PET-MAD-S 1.6 (machine-learned potential) predicts that tetragonal AlRuMo (No. 107) has a formation enthalpy of -0.34 eV per atom.

HSE06 hybrid DFT predicts that orthorhombic SnRu₃Sc₂ (No. 65) has a formation enthalpy of -0.69 eV per atom.

DFT-LDA gives trigonal Re₃TaTi₂ (No. 156) (remark: doubtful: it includes the strain energy of another functional's geometry) a formation enthalpy of -0.31 eV per atom.

MS0 gives monoclinic CoZr₂Ge (No. 11) a formation enthalpy of -0.66 eV per atom.